DFT results

Compound & Space group & System & Method & Remark & Calculated energy band gap [eV] \\
\hline
Ti4MoN4 & I4/m & - & vdW-DF-cx & - & 0.00 \\
HfPtSe$_{3}$Te & Cm, monoclinic & atomically thin sheet, 1-layer & r2SCAN+D3(BJ) & doubtful: the gap is so narrow that the bands may be crossed or inverted & 0.03 \\
MoAl$_{4}$(101) surface & I4/m, tetragonal & d$_{slab}$ = 12.4 Å & HSE06 & - & 0.00 \\
LaPtPdGa2 & P4/nmm & (100) surface, 6.5 Å film & HSE06 & - & 0.00 \\